When CeCo2Si2 [No. 139] is calculated with PBE (remark: doubtful), the near-Fermi-level density of states (DOS, window half-width ≈ 0.2 eV) is 1.181 states/eV per atom.